Calculated properties

[GLLB-SC] HfGeSiN4 (space group P21/m) (remark: doubtful): direction-averaged hole mass mh (harmonic mean) = 2.075 m0
[LDA] GeSe (germanium selenide), isolated sheet: conduction band minimum below the vacuum level = 3.6 eV
[PBE] ZrTiSi4 (space group Amm2), neutral Ti-on-Zr antisite, 30-atom cell: N(E) within ~0.4 eV of EF = 0.295 states/eV per atom
[AM05] Al5GaAs6 (space group P31m), (10-10) slab, 18.2 Å film (remark: doubtful: it includes the strain energy of another functional's geometry): γ_surf = 0.7 J m-2
[PBE] LuYIr6BC3 (space group P-6m2) (remark: doubtful: the cell and its end members may not have kept one structure): energy of mixing ΔE_mix (reference states: LuYIr6B4 and LuYIr6C4, both in space group P6/mmm) = -3.478 meV atom⁻¹
[MEAM (force field)] CoNi3 (space group I4/mmm): bulk modulus B = 195 GPa
[PBEsol] ordered Hf0.125Zr0.875O2 (space group P1): energy of mixing ΔE_mix (reference states: HfO2 and ZrO2, both in space group Pbca) = 0.383 meV atom⁻¹
[RPBE+U] Zn3Tl3AlGa2O12 (space group Cm) (remark: doubtful: it includes the strain energy of another functional's geometry): energy of mixing ΔE_mix (reference states: ZnTlGaO4 and ZnTlAlO4, both in space group R3m) = -1.711 meV atom⁻¹
[SevenNet-0 (machine-learned potential)] FeCoNi (space group P3m1), (11-20) surface, 3.7 Å film: γ_surf = 2.2 J m-2
[PBEsol] Cu (copper), (0001)-oriented film, about 15 Å thick, with Pd for the outermost Cu: computed E_gap = 0.0 eV
[r²SCAN] InCl (indium(I) chloride) (space group Cmcm), (0 0 1) slab, 13.4 Å film: mean nearest-neighbour distance = 2.807 Å, separation of the film's two opposite outermost atomic planes = 10.83 Å, shortest interatomic contact = 2.720 Å
[SevenNet-0 (machine-learned potential)] B4N2PAs (space group P3m1) (remark: doubtful: it relaxed to a cell whose proportions differ from the given one's by over 8%): Voigt–Reuss–Hill shear modulus = 95.40 GPa, VRH Young's modulus = 260.4 GPa, C11 = 469.0 GPa, C12 = 330.5 GPa, C13 = 186.4 GPa, C33 = 544.1 GPa